Calculated properties

Calculations on TaW₃NiSi₇ (space group Pmm2, No. 25) with PBEsol yield a volume per atom of 15 A^3/atom.
With HSE06, we obtain for AgZnGaS₃ (space group Cm, No. 8) (+2% biaxial strain in the (001) plane) a volume per atom of 22 A^3/atom.
With HSE12s+SOC, we obtain for Sc4PSe3 (space group I4/mmm) a volume per atom of 20 A^3/atom.
Calculations on FeRh₂S₄ (space group P1̄, No. 2) with HSE06 (remark: doubtful: the run may have ended in a false, metastable or unconverged electronic or spin state) yield a volume per atom of 16 A^3/atom.